DFT results

Q: What does rev-vdW-DF2 give for antiperovskite CInTi3 (space group Pm-3m, No. 221)?
A: The atomic volume is 15 Å3/atom.